Calculated properties

Compound; Symmetry; System; Theory; Result
K4Na2Li2TeSe3; Fmm2; -; PBEsol; static dielectric constant 10.3
Y2ZrScP2; Immm, orthorhombic; under biaxial strain of -1.6% in the (001) plane; r2SCAN; volume 20.4 Å³/atom